Computed values

Within r²SCAN+rVV10, Cd(NO3)(OH)·H2O [Pbca] is found to have a hole density of states mass of 8.7 m_e, an effective density of valence states at 300 K of 6.5e+20 per cm³ and a distance to the next valence band of 0.00 eV.
Within r2SCAN, GaCo4Sr2Si3 [P4mm] is found to have an interband ε2 (0.5 eV) of 30, an interband ε2 (0.75 eV) of 25, an interband ε2 (1 eV) of 24, an interband ε2 (1.25 eV) of 23, an interband ε2 (1.5 eV) of 17 and an interband ε2 (2 eV) of 11.